DFT results

r²SCAN run on rhombohedral GaAlAu (space group R-3m, #166), (2+2) SL finished: formation energy per atom = -0.35 eV/atom
WC run on cubic ZnCsCl3 (space group Pm-3m, #221) finished: computed minimum direct band gap = 1.437 eV